Task: estimate the DFT (PBEsol) result for EuAgTeF (space group P4/nmm) (-1.5% uniaxial strain along [110]).
Answer: largest single-site spin moment (m_max) 6.635 Bohr magnetons, strain energy per atom 1.037 meV per atom and tension-positive uniaxial stress -0.992 GPa

Task: estimate the DD-r²SCANH result for CsCN (space group Cc) (P = 0.5 GPa).
Answer: calculated E_g 9.23 eV